DFT results

formula, system, theory, remark, thermochemical threshold energy at 0 K [eV]
PH3⁺ + YCl3 + 2e⁻ fragmentation channel of gas-phase YCl3(PH3) under electron impact, -, B2GP-PLYP-D3(BJ)//ωB97X-D3(BJ), not checked against measurements, 10.65
gas-phase dissociative electron attachment e⁻ + SiCpH → SiCp⁻ (rearranged) + H, -, ωB97M-V//ωB97X-D3(BJ), not checked against measurements; a ground state's spin is unsure, 2.48
gas-phase dissociative electron attachment e⁻ + Mo(NMe2)2 → Mo(NMe2)⁻ + NMe2, -, ωB97M-V//ωB97X-D3(BJ), not checked against measurements, 2.46
the gas-phase dissociative ionization e⁻ + SiF3Cl → SiF2Cl + F⁺ + 2 e⁻, -, r2SCAN-D4//ωB97X-D3(BJ), not checked against measurements, 24.25
OH⁻ + Ba DEA channel of gaseous Ba(OH), -, CCSD(T)//ωB97X-D3(BJ), not checked against measurements, 2.66
gas-phase dissociative ionization e⁻ + OSiMe3 → SiMe3 + O⁺ + 2 e⁻, parent molecule: trimethylsiloxyl radical, CCSD(T)//ωB97X-D3(BJ), not checked against measurements, 18.40
the gas-phase dissociative ionization e⁻ + Zn(CH2tBu)Cl → Zn(CH2tBu) + Cl⁺ + 2 e⁻, -, PBE0-D3(BJ)//ωB97X-D3(BJ), not checked against measurements, 17.58
"e + ScHCl2 → Cl + ScHCl+ + 2e (dissociative ionization, gas phase)", -, CCSD(T)//ωB97X-D3(BJ), not checked against measurements, 12.26
gas-phase ion-pair formation e⁻ + GaMe(NEt2) → Ga(NEt2)⁺ + CH3⁻ + e⁻, -, ωB97M-V//ωB97X-D3(BJ), not checked against measurements, 8.20
gas-phase dissociative electron attachment e⁻ + MgCl(OtBu) → MgCl⁻ + OtBu, -, PBE0-D3(BJ)//ωB97X-D3(BJ), not checked against measurements, 2.35
gas-phase dissociative ionization e⁻ + ZrCpBr2 → ZrCpBr + Br⁺ + 2 e⁻, -, PBE0-D3(BJ)//ωB97X-D3(BJ), not checked against measurements, 16.17
CH3⁺ + CH3CHN + 2e⁻ fragmentation channel of gas-phase NiPr under electron impact, parent molecule: isopropylnitrene, ωB97M-V//ωB97X-D3(BJ), not checked against measurements, 10.60
"e + SiH2FI → H + SiHFI+ + 2e (dissociative ionization, gas phase)", -, r2SCAN-D4//ωB97X-D3(BJ), not checked against measurements, 11.53
gas-phase dissociative electron attachment e⁻ + GaMe2(NMe2) → GaMe2 + NMe2⁻, -, CCSD(T)//ωB97X-D3(BJ), not checked against measurements, 3.06
the gas-phase dissociative electron attachment e⁻ + Ir(OMe)2 → Ir(OMe) + OCH3⁻, -, PBE0-D3(BJ)//ωB97X-D3(BJ), not checked against measurements; a ground state's spin is unsure, 2.11
the gas-phase dissociative electron attachment e⁻ + TiF2(OH) → TiF(OH) + F⁻, -, PBE0-D3(BJ)//ωB97X-D3(BJ), not checked against measurements, 3.01